DFT results

rhombohedral SiCH₆ (R3) / r2SCAN+D4 / magnetization M 0.00 Bohr magnetons per atom
rhombohedral KCu₄Te₃S (R3̄m) / r2SCAN / magnetization M 0.00 Bohr magnetons per atom